Simulation summary

| formula | space group | system | theory | remark | result |
|---|---|---|---|---|---|
| Heusler HfPd2Sn | - | - | BEEF-vdW | - | volume 18 Å3/atom |
| SrZn2F6 | P-31m | +1% uniaxial strain along [1-100] | PET-MAD-S 1.6 (machine-learned potential) | - | total energy per atom referenced to zero strain 0.265 meV atom⁻¹; stress along the uniaxial loading direction (positive for tension) 0.604 GPa |
| A15 Mo3Ir | - | ε_[111] = -2%, uniaxial | r2SCAN meta-GGA | without LO-TO splitting | top zone-centre optical mode 274 1/cm |
| Mo2WSi6 | C222 | - | GGA-PBEsol | - | volume 13 Å3/atom |